Calculated properties

[DFT-r2SCAN] Ag2SiTe2Se in Cmc21: powder d = 107 pm/V, largest d with pump and harmonic polarised alike = 140 pm/V, Miller ratio = 0.162 pm/V